DFT results

| Compound | Symmetry | Case | Method | Remark | Highest phonon wavenumber at q = 0 (without LO–TO splitting) [cm^-1] |
|---|---|---|---|---|---|
| trigonal CSi3 | P-3m1, trigonal | [11-20] axis strained uniaxially by +2% | DFT-HSE06 | without LO-TO splitting | 775 |